Q: What does r²SCAN-D4//PBE0-D3(BJ) give for the gas-phase reaction BH2(OEt) → BH2(OH) + C2H4 (remark: not checked against measurements)?
A: The ΔH‡ (298 K), one step is 240.1 kJ mol⁻¹.